At the HLE17 level, orthorhombic silver sesquioxide (Fdd2, orthorhombic) (uniaxial [001] strain of +3%, laterally clamped) shows a computed minimum direct energy gap of 0.826 eV.
According to r2SCAN, monoclinic Al2Ga4AsP5 (Cm, monoclinic) has a direction-averaged hole mass m_h (harmonic mean) of 0.319 mₑ, a highest zone-center phonon frequency of the computed cell of 445.2 cm⁻¹ and an energy relative to the composition-weighted average of Ga2AlP3 and Ga2AlAs3 in their Cmc21 forms of 5.610 meV atom⁻¹.